Computed values

| Compound | Symmetry | System | Method | Result |
|---|---|---|---|---|
| Ti3TaIn2 | P4/mmm | at 5 GPa | SCAN+rVV10 | electronic density of states near the Fermi level (within about 0.2 eV) 0.603 states/eV per atom |
| orthorhombic PtIrW₂ | Pmmm | - | r2SCAN+SOC | electronic density of states near the Fermi level (within about 0.2 eV) 0.525 states/eV per atom; mean carrier speed at the Fermi energy 4.710 10⁵ m/s; energy relative to the Pmm2 phase 38.43 meV/atom |